[PET-OMat-S (machine-learned potential)] Y4PdZn2Al in R-3m, rhombohedral, (10-10)-oriented surface, 4.3 Å film: surface energy γ = 1.07 J m⁻²
[MACE-MPA-0 (machine-learned potential)] Sc3Se in Cmcm, (001) surface, 12.7 Å film: surface energy γ = 1.39 J m⁻²
[r2SCAN] TiNb5 in Cmmm, orthorhombic, (100)-oriented surface, 4.6 Å film: surface energy γ = 2.15 J m⁻²
[PBEsol] Sc6BiO12 in R-3, rhombohedral, (11-20)-oriented surface, 9.4 Å film: surface energy γ = 1.24 J m⁻²
[r2SCAN-L] IrAlO4 in Cmmm, (100) surface, 9.3 Å film (remark: doubtful: it includes the strain energy of another functional's geometry): surface energy γ = 2.46 J m⁻²
[AM05] Rb3LaCl6 in C2/m, monoclinic, (010)-oriented surface, 16.0 Å film (remark: doubtful: it includes the strain energy of another functional's geometry): surface energy γ = 0.13 J m⁻²
[r2SCAN+rVV10] ThCr2Si2-type BaRu2As2, (101)-oriented surface, 11.8 Å film (remark: doubtful: it includes the strain energy of another functional's geometry): surface energy γ = 1.52 J m⁻²
[PBEsol] CuBSe2 in Pna21, (010) surface, 7.3 Å film: surface energy γ = 0.32 J m⁻²
[PBEsol] TiRhSi in Pnma, orthorhombic, (100)-oriented surface, 6.2 Å film: surface energy γ = 2.61 J m⁻²
[MACE-MPA-0 (machine-learned potential)] Hf3ZrCN2 in R3m, (11-20) surface, 8.0 Å film: surface energy γ = 2.19 J m⁻²
[LDA] RhIn2 in Fm-3m, cubic, (110)-oriented surface, 11.1 Å film: surface energy γ = 1.17 J m⁻²
[PET-OMat-S (machine-learned potential)] Mg4ZrAg5 in P4/mmm, tetragonal, (110)-oriented surface, 9.0 Å film: surface energy γ = 0.91 J m⁻²
[SCAN+rVV10] LaRu2Si2N in I4/mmm, tetragonal, (100)-oriented surface, 6.1 Å film (remark: doubtful: it includes the strain energy of another functional's geometry): surface energy γ = 2.29 J m⁻²
[rev-vdW-DF2] Zr3Ir2RhGa3 in P-62m, hexagonal, (10-10)-oriented surface, 18.6 Å film (remark: doubtful: it includes the strain energy of another functional's geometry): surface energy γ = 2.28 J m⁻²
[PBEsol] La3Pd2Ag in R-3c, (11-20) surface, 11.5 Å film: surface energy γ = 0.91 J m⁻²
[r2SCAN] Rh2Al3 in P-3m1, trigonal, (10-10)-oriented surface, 10.8 Å film: surface energy γ = 2.07 J m⁻²
[PBEsol] CaZrO3 in R3c, rhombohedral, (11-20)-oriented surface, 11.3 Å film: surface energy γ = 1.27 J m⁻²
[LDA] Hf3Ti2In in Cmmm, orthorhombic, (010)-oriented surface, 13.2 Å film (remark: doubtful: it includes the strain energy of another functional's geometry): surface energy γ = 2.37 J m⁻²
[MACE-MPA-0 (machine-learned potential)] Ti2NbB4 in Immm, orthorhombic, (100)-oriented surface, 7.6 Å film: surface energy γ = 3.26 J m⁻²
[PET-OMat-S (machine-learned potential)] MgAlB4 in P6/mmm, hexagonal, (11-20)-oriented surface, 9.1 Å film: surface energy γ = 2.36 J m⁻²
[r2SCAN] Hf2Zr2TiN5 in I4mm, tetragonal, (110)-oriented surface, 9.0 Å film: surface energy γ = 1.57 J m⁻²
[PBEsol] InAl4Sb5 in I-4m2, tetragonal, (100)-oriented surface, 4.4 Å film: surface energy γ = 0.50 J m⁻²
[r2SCAN] Mg4IrPtIn2 in P-6m2, hexagonal, (11-20)-oriented surface, 11.5 Å film: surface energy γ = 1.11 J m⁻²
[PBEsol] Rb2CaZn2Se4 in C2/m, monoclinic, (010)-oriented surface, 4.1 Å film: surface energy γ = 0.33 J m⁻²